Computed values

With HSE, we obtain for ZnY<sub>2</sub>ScN (space group No. 123) a calculated energy band gap of 0.00 eV.

With r²SCAN, we obtain for SrAuSi (space group No. 194) a ρ × λ parallel to the c axis of 93.25 10⁻¹⁶ Ω m².

With r²SCAN, we obtain for VIrO4 (space group Cmmm) (on the lattice of RuIrO4) a calculated energy band gap of 0.00 eV.

With MACE-MPA-0 (machine-learned potential), we obtain for HfScAu8Zn2 (space group P-1) (remark: without LO-TO splitting) a highest phonon wavenumber at q = 0 (without LO–TO splitting) of 217 1/cm.